Simulation summary

| formula | case | functional | remark | ¹⁷O quadrupole coupling constant (C_Q) [MHz] | quadrupolar asymmetry parameter ηQ |
|---|---|---|---|---|---|
| low-density non-crystalline InGaZnO4 (mass density 4.75 g/cm³) | O atom (bonded to 1 In, 1 Ga and 2 Zn at 1.90 to 2.17 Å), defect-free, quenched sample 8 | r2SCAN | such values missed their lab check; a learned potential made the glass; the sign means little, as η is near 1 | -2.24 | 0.90 |